Simulation summary

HSE06 gives one W adatom on the S-terminated face of free-standing Janus WSSe monolayer (2H phase) (remark: the same atoms are lower as another defect; not checked against measurements) a binding energy of the free neutral atom to the sheet (positive if bound) of 1.44 eV.
rev-vdW-DF2 gives C6H6 loss from Mo(C6H6)2* to give Mo(C6H6)* and C6H6* on Mo(110) with a pre-existing adlayer of 1.1 C6H6 per nm² (slab cell with a surface area of 1.75 nm²) (remark: this method missed its lab check on clean surfaces' barriers; the barrier may be too high, as the path starts above the reactants' lowest state; a lower path, on which other bonds change too, may exist; the path may rise further; any barrier to entering the layer is left out; only an estimate, as no saddle converged) an E_TS − E(gas-phase reactant) of -0.21 eV.